Computed values

At the r2SCAN+rVV10 level, InSBr(0001) surface [R3m, #160] shows a surface energy per unit area of 0.1 J/m².
According to r2SCAN+U, Ni5OF8 [C2/m] has a volume per atom of 11 Å³ per atom.
At the DFT (r2SCAN) level, Ga3Mo6N4 [P-6m2, #187] shows a D_calc of 8.79 g/cm^3, a formation energy ΔEcp relative to the most competing phases of 115 meV atom⁻¹, a cohesive energy (E_coh) of 5.05 eV atom⁻¹ and a Fermi-level density of states of 0.61 per eV per atom.
According to DFT (r2SCAN), V5Ga3O [P6_3/mcm, #193] has a largest atom-resolved magnetic moment of 1.26 μB, a magnetic polarization J of 0.00 T, an unsigned degree of spin polarisation at EF of 0.00 % and an E(lowest non-FM order) − E(FM) of -41 meV per magnetic atom.
At the DFT (r2SCAN) level, KCuC2 [P4/mmm, #123] shows a magnetization M of 0.0 μB per atom.
According to hybrid DFT (HSE06), CsYO2 [P6_3/mmc, #194] has a theoretical smallest valence-to-conduction band separation at the same k-point of 4.50 eV and a theoretical band gap with SOC of 4.21 eV.
According to DFT (r2SCAN), BaCdO2 [Pnma, #62] has a magnetization M of 0.0 μB per atom.
According to DFT (r2SCAN), Mn3GeC [Pm-3m, #221] has a largest atom-resolved magnetic moment of 3.00 μB, a magnetic polarization J of 0.00 T, an unsigned degree of spin polarisation at EF of 0.00 % and an E(lowest non-FM order) − E(FM) of -57 meV per magnetic atom.